Calculations on the H-O pair (H$_{\mathrm{i}}$–O$_{\mathrm{i}}$) in diamond cubic Si (Fd$\bar{3}$m) (charge 0, spin 1/2, about Cs symmetry, nucleus: Si with 4 Si at 2.34 to 2.36 Å, 5.67 Å from the atom with the most spin) with DD-PBE0 on HSE06 geometries (remark: this charge is never the stable one; probably depends on the cell's size) yield a spin-up minus spin-down electron count in the atom's Voronoi cell of 0.006 electrons.
With LAK on r2SCAN geometries, we obtain for an In atom (neighbours O at 2.07, 2.11, 2.16, 2.16 and 2.21 Å; nearest metal Ga at 2.99 Å; 7.29 Å from the defect) at an O vacancy holding one H (charge 0; as H on metal; the missing O was bonded to 1 In, 1 Ga and 1 Zn; nearest metals Ga at 1.7 Å, Zn at 1.9 Å, Zn at 2.9 Å, In at 3.1 Å and In at 3.6 Å) in reduced-density amorphous InGaZnO$_{4}$ (ρ = 5.24 g cm⁻³) (remark: a learned potential made the glass; it may ionize in a larger cell) a spin-up minus spin-down s-electron count in the atomic PAW sphere of 0.004 electrons, an atomic p spin population (PAW sphere) of 0.000 electrons and a d-orbital spin population in the atom's PAW sphere of 0.000 electrons.
Calculations on an In atom (bonded to 5 O; to 6 O without the defect; 2.47 Å from the defect) at an O vacancy holding two H (charge +2; as one H on metal and a hydroxyl; the missing O was bonded to 4 In; nearest metals In at 2.0 Å, In at 2.2 Å, In at 2.3 Å, In at 2.5 Å and Ga at 3.5 Å) in non-crystalline In–Ga–Zn oxide with [In]:[Ga]:[Zn] = 3:1:2 with HSE06 on r2SCAN geometries (remark: such values missed their lab check, which had only other elements; a learned potential made the glass; includes a lasting rearrangement of the glass) yield a nuclear quadrupole interaction constant C_Q(¹¹⁵In) of 187 MHz.
Calculations on the gas-phase reaction ZnCl(Me-amd) → ZnCl + Me-amd (Me-amd: N,N'-dimethylacetamidinato) with a collision-limit estimate on ωB97M-V//PBE0-D3(BJ) (remark: not checked against measurements; unsure, as CCSD(T) disagrees) yield a log10 of the upper limit to the high-pressure-limit rate constant (s⁻¹) at 200 °C of -21.0, a log10 of the upper limit to the high-pressure-limit rate constant (s⁻¹) at 300 °C of -14.1 and a log10 of the upper limit to the high-pressure-limit rate constant (s⁻¹) at 400 °C of -9.2.